We ran transition-state theory on r2SCAN+rVV10 on the reaction O-[C4H12NSi]* + Hf(NEtMe)4 → O-Hf(NEtMe)3* + [C4H12NSi]NEtMe (Hf(NEtMe)4 = tetrakis(ethylmethylamido)hafnium) at a full inhibitor layer of bis(dimethylamino)dimethylsilane (bound by SiMe2(NMe2)2 + H* → SiC4H12N* + C2H7N; 2.1 per nm²), less one molecule per cell, on amorphous SiO2 with 4.1 OH per nm² (1.45 nm² cell, gas at 10 Pa) (remark: not checked against measurements; one patch of a glass that a learned potential made; the reference layer relaxed to a lower form; the slab has a lower form; with estimated vibrations) and found that its log10 of the pre-exponential factor for the reaction from the adsorbed state in s⁻¹ at 250 °C is 13.3 and its log10 of the rate constant from the adsorbed state in s⁻¹ at 250 °C is -5.5. We ran HISS on Ag on Ti's site in rutile TiO2 [P42/mnm] (net spin 0 μB at charge +1 and 1 μB at charge 0) (remark: the same atoms are lower as another defect; depends on the cell's size; such values missed their lab check) and found that its emission FWHM at 0 K for electron capture in charge state +1 is 0.64 eV. When t-phase HfO2 (space group P42/nmc) with 3.12 cation% Sc and 3.12 cation% Ta (stress-free, one quasi-random Hf30ScTaO64 cell) is calculated with HSE06 on r2SCAN+rVV10 geometries (remark: not checked against measurements), the calculated bandgap (counting any defect levels) is 5.6 eV. We ran a collision-limit estimate on ωB97M(2)//PBE0-D3(BJ) on the gas-phase reaction GeCl → Ge + Cl (remark: not checked against measurements) and found that its upper-bound log10 k(p→∞) at 200 °C, with k in s⁻¹ is -28.2, its upper-bound log10 k(p→∞) at 300 °C, with k in s⁻¹ is -20.7 and its upper-bound log10 k(p→∞) at 400 °C, with k in s⁻¹ is -15.5. When Al/Ce co-doped o-HfO2 (nonpolar Pbcn, 12.5 cation% Al, 6.25 cation% Ce, 3.12% of O sites vacant for charge compensation) (stress-free, one quasi-random Hf26Al4Ce2O62 cell) is calculated with DFT-r2SCAN (remark: not checked against measurements), the relative energy (polar Pca2_1 phase = 0) is 13.6 meV per formula unit. We ran DFT-r2SCAN on an O atom (bonded to 2 In and 2 Ga at 1.92 to 2.39 Å) in amorphous In-Ga-Zn-O (In:Ga:Zn = 4:2:3) (defect-free, quenched sample 4) (remark: such values missed their lab check; a learned potential made the glass) and found that its C_Q (e²qQ/h) of ¹⁷O is 2.39 MHz and its asymmetry parameter η of the electric field gradient tensor is 0.49. When single Cs atom on freestanding 1H-WS2 monolayer with an S divacancy formed by removing the top and bottom S atoms of one column (where it lands) is calculated with r2SCAN+rVV10 (remark: this method missed its lab check), the out-of-plane distance from the center plane of the sheet is 3.71 angstrom. We ran transition-state theory on ωB97M(2)//PBE0-D3(BJ) on the gas-phase reaction Cu(NEt2) → Cu(NHEt) + C2H4 (remark: not checked against measurements; the program warned about an electronic state) and found that its log10 of the high-pressure-limit rate constant in s⁻¹ at 200 °C is -12.7, its log10 of the high-pressure-limit rate constant in s⁻¹ at 300 °C is -8.1 and its log10 of the high-pressure-limit rate constant in s⁻¹ at 400 °C is -4.9. When the reaction SiH2Cl* → SiH2* + Cl* (decomposition of an adsorbed fragment; the group's Cl moves to a surface Si atom that is three or more bonds from its site, and its Si atom bonds to a surface Si atom that is two bonds from its site) at the two atoms of one dimer (Si-SiH2Cl and Si-Cl) on otherwise clean Si(001)-2×1 with an in-plane strain of −1.5% (2.29 nm² cell) is calculated with HSE06-D3(BJ)//r2SCAN+rVV10 (remark: r2SCAN+rVV10 missed its lab check on barriers; a state with two lone dangling bonds may have a lower, spin-polarized form), the forward activation energy is 0.56 eV and the reverse activation energy is 1.10 eV. We ran scalar-relativistic r2SCAN on an isolated pair of neutral Sb and Cs atoms (lowest electronic state found, the interaction energy over the bare nuclei's repulsion) (remark: not checked against measurements) and found that its screening function φ(0.8 Å) is 0.0157, its screening function φ(0.9 Å) is 0.0113, its screening function φ(1 Å) is 0.00813, its screening function φ(1.1 Å) is 0.00594, its screening function φ(1.2 Å) is 0.00443 and its screening function φ(1.3 Å) is 0.00335. When cubic Laves phase Al2Lu [Fd-3m] is calculated with PBEsol + Boltzmann transport (remark: the same calculation in r2SCAN missed its lab check), the EMFP at 295 K (ρλ product / phonon-limited resistivity) is 5.72 nm and the electronic mean free path at 295 K, weighted by contribution to the current is 6.85 nm. We ran r2SCAN with HSE06 band edges on Mn on Zn's site in wurtzite ZnO [P63mc] (in the growth that favours it most, with chemical potentials relative to the elements of -0.78 eV for Mn and -0.1 eV for Zn) (remark: not checked against measurements) and found that its formation energy at the VBM for charge state +2 is -1.98 eV, its formation energy at the VBM for charge state +1 is -1.32 eV, its formation energy at the VBM for charge state 0 is 0.09 eV and its defect formation energy at mid-gap is -0.05 eV. We ran r2SCAN+rVV10//rev-vdW-DF2 on H transfer from adsorbed cyclo[CH(SiH3)CHCHCHCH] to the Si-terminated IrSi(011) surface (indexed with b < a < c) to form adsorbed cyclo[CH(SiH2)CHCHCHCH] (remark: not checked against measurements) and found that its ΔE_rxn (species adsorbed separately) is -1.69 eV. We ran LAK on r2SCAN geometries on an In atom (neighbours O at 2.09, 2.10, 2.12, 2.16 and 2.22 Å; nearest metal Zn at 3.12 Å; 2.29 Å from the defect) at an O vacancy (charge +2; the missing O was bonded to 4 In; nearest metals In at 2.3 Å, In at 2.3 Å, In at 2.5 Å, In at 2.6 Å and Ga at 3.7 Å) in amorphous In-Ga-Zn-O (In:Ga:Zn = 4:1:1) (remark: such values missed their lab check, which had only other elements; a learned potential made the glass) and found that its C_Q (e²qQ/h) of ¹¹⁵In is 345 MHz and its asymmetry parameter η of the electric field gradient tensor is 0.39. We ran ωB97M-V//ωB97X-D3(BJ) on the Ti⁻ + Br dissociation channel of gas-phase TiBr⁻ (remark: not checked against measurements; includes a large, rough spin-orbit shift) and found that its ΔE of dissociation at 0 K is 4.78 eV. We ran DFT-HSE06 on the Ge_Si defect in β-silicon nitride and found that its nearest-neighbour Ge–N distance, charge state 0 is 1.81 angstrom, its distance of the Ge atom from the lattice site, charge 0 is 0.02 angstrom, its nearest-neighbour Ge–N distance, charge state -2 is 1.94 angstrom and its distance of the Ge atom from the lattice site, charge -2 is 1.64 angstrom. We ran RPBE on P substituting for Si at the (110) twin boundary in MnP-type NiSi (1.47 solute atoms per nm²) (remark: not checked against measurements) and found that its lowest segregation energy relative to the same kind of site in bulk NiSi (negative if bound) is -0.08 eV. When an O atom (bonded to 3 Al at 1.75 to 1.85 Å; 1.1 Å into the amorphous Al2O3 from the interface) in a stack of amorphous Al2O3 on β-Ga2O3(-201) is calculated with HSE06 ΔSCF (remark: atoms' shifts narrowly missed their lab check; one small model of the interface; the glass has partly ordered; includes this model's interface dipole), the O 1s CLS vs. the average BE in the β-Ga2O3 interior is 0.78 eV. When the Re_Ga defect in InGaZnO4 (IGZO) [P2/m] (with its cations ordered, net spin 1 μB at charge +3 and 2 μB at charge +2) is calculated with DFT-r2SCAN, the total mass-weighted distortion ΔQ (+3/+2) is 2.05 amu^½ Å and the largest atomic displacement between the +3 and +2 charge states is 0.07 angstrom. When the reaction O-H* + SiH(NMe2)3 → O-SiH(NMe2)2* + HNMe2 (first ligand exchange) on hydroxylated In2O3 (bixbyite) (111), 3.4 bridging OH/nm^2 (1.78 nm² cell) is calculated with transition-state theory on r2SCAN+rVV10 (remark: this method missed its lab check on barriers), the log10 of the rate constant in s⁻¹ from the adsorbed state at 100 °C is 5.4, the log10 of the rate constant in s⁻¹ from the adsorbed state at 200 °C is 6.8, the log10 of the rate constant in s⁻¹ from the adsorbed state at 300 °C is 7.6 and the log10 of the rate constant in s⁻¹ from the adsorbed state at 400 °C is 8.3. We ran r2SCAN+rVV10 on a loss peak (mostly the O-H stretch of hydrogen-bonded OH bonded to two Al and Hf; the lower in wavenumber of 2 such) in the infrared difference spectrum (after less before, reacting groups only, field normal to the surface, 20 cm-1 line width) of the step O-H* + O-HfCl3* → (O)2HfCl2* + HCl (earlier: HfCl4 binds at O-H and loses Cl as HCl) on hydroxylated (0001) surface of α-Al2O3 at a bridging OH coverage of 15.3 nm⁻² (1.4 nm² cell) (remark: such values missed their lab check in r2SCAN+rVV10; the product may have lower forms) and found that its vibrational frequency in the harmonic approximation is 3372 1/cm. When Pd2Si (palladium silicide) [P-62m] (stoichiometric crystal) is calculated with PBEsol + transition-state theory with r2SCAN vibrations (remark: the same calculation in r2SCAN missed its lab check on diffusion in compounds; a lower path may exist; may depend on the cell's size; the crystal distorts easily, so it may depend on the cell), the activation energy for net-transport (non-tracer) diffusion of Si in the basal plane at 300 °C is 3.54 eV. We ran DFT-r2SCAN on Ti-doped tetragonal HfO2 (P42/nmc) with 12.5% of the cation sites substituted (clamped to the polar phase's (111) plane at -2% biaxial strain, in its own lowest orientation, one quasi-random Hf28Ti4O64 cell) (remark: not checked against measurements; the tetragonal cell is distorted, and is tetragonal only on average) and found that its orientationally averaged ε∞ is 4.86. We ran optB88-vdW//rev-vdW-DF2 on AlH2Cl(ads) → AlHCl(ads) + H(ads) on the Ir(111) surface (remark: the same calculation in rev-vdW-DF2 missed its lab check) and found that its apparent activation energy relative to the gas-phase reactant is -3.80 eV.